Formula	System	Method	Remark	Result
amorphous indium gallium oxide with an atomic In:Ga ratio of 2:1	O atom (bonded to 4 In; 3.54 Å from the defect) at interstitial H (charge -1; as a hydroxyl; nearest metals Ga at 2.3 Å, In at 2.4 Å, In at 2.5 Å, In at 2.7 Å and In at 2.8 Å)	LAK on r2SCAN geometries	such values missed their lab check; a learned potential made the glass; it may ionize in a larger cell; metals trap two of the electrons, and in HSE06 such forms are almost never as stable as charge +1	¹⁷O QCC (C_Q) 1.45 MHz
amorphous indium zinc oxide with an atomic In:Zn ratio of 2:1	O atom (bonded to 2 In and 2 Zn at 1.87 to 2.26 Å), defect-free, quenched sample 6	r²SCAN	such values missed their lab check; a learned potential made the glass	¹⁷O QCC (C_Q) -2.40 MHz; asymmetry parameter of the nuclear quadrupole interaction 0.58
amorphous indium gallium oxide with an atomic In:Ga ratio of 1:5	O atom (bonded to 1 In and 2 Ga; 3.02 Å from the defect) at an O vacancy holding one H (charge +1; as H on metal; the missing O was bonded to 1 In and 2 Ga; nearest metals Ga at 1.6 Å, In at 2.3 Å, Ga at 2.7 Å, Ga at 2.9 Å and Ga at 3.2 Å)	HSE06 on r2SCAN geometries	such values missed their lab check; a learned potential made the glass; includes a lasting rearrangement of the glass	¹⁷O QCC (C_Q) 5.27 MHz
amorphous indium gallium oxide with an atomic In:Ga ratio of 1:1	O atom (bonded to 3 In and 1 Ga at 2.08 to 2.26 Å), defect-free, quenched sample 6	HSE06 on r2SCAN geometries	such values missed their lab check; a learned potential made the glass	¹⁷O QCC (C_Q) -2.64 MHz
amorphous InGaZnO_x (In/Ga/Zn molar ratio 3/2/1)	O atom (bonded to 2 In and 2 Ga; 3.73 Å from the defect) at an O vacancy holding one H (charge +1; as H on metal; the missing O was bonded to 2 In, 1 Ga and 1 Zn; nearest metals In at 2.0 Å, In at 2.1 Å, Ga at 2.7 Å, Zn at 2.9 Å and Zn at 3.0 Å)	r²SCAN	such values missed their lab check; a learned potential made the glass	¹⁷O QCC (C_Q) 2.14 MHz; asymmetry parameter of the nuclear quadrupole interaction 0.71
amorphous InGaZnO_x (In/Ga/Zn molar ratio 1/4/1)	O atom (bonded to 1 In, 1 Ga and 1 Zn; 3.69 Å from the defect) at an O vacancy (charge 0; the missing O was bonded to 1 In, 1 Ga and 1 Zn; nearest metals Ga at 1.5 Å, In at 1.8 Å, Zn at 2.5 Å, Ga at 3.3 Å and Ga at 3.5 Å)	HSE06 on r2SCAN geometries	such values missed their lab check; a learned potential made the glass	¹⁷O QCC (C_Q) 5.30 MHz
amorphous gallium zinc oxide with an atomic Ga:Zn ratio of 1:1	O atom (bonded to 2 Ga and 1 Zn at 1.81 to 1.98 Å), defect-free, quenched sample 3	HSE06 on r2SCAN geometries	such values missed their lab check; a learned potential made the glass	¹⁷O QCC (C_Q) 5.32 MHz
amorphous gallium zinc oxide with an atomic Ga:Zn ratio of 2:1	O atom (bonded to 2 Ga and 1 Zn; 2.80 Å from the defect) at an O vacancy holding one H (charge -1; as H on metal; the missing O was bonded to 3 Ga; nearest metals Ga at 1.5 Å, Ga at 2.0 Å, Zn at 2.7 Å, Ga at 2.8 Å and Zn at 3.4 Å)	HSE06 on r2SCAN geometries	such values missed their lab check; a learned potential made the glass; metals trap two of the electrons	¹⁷O QCC (C_Q) 5.52 MHz
amorphous indium zinc oxide with an atomic In:Zn ratio of 5:1	O atom (bonded to 4 In at 2.16 to 2.39 Å), defect-free, quenched sample 4	HSE06 on r2SCAN geometries	such values missed their lab check; a learned potential made the glass	¹⁷O QCC (C_Q) 2.96 MHz